Computed values

r2SCAN gives AuCu2Pt2 in Cmmm a D(E_F) with spin-orbit interaction of 0.65 per eV per atom.